Task: estimate the r2SCAN result for Ni<sub>2</sub>CuAl<sub>2</sub> in P3m1.
Answer: mean atomic volume 13.1 A^3/atom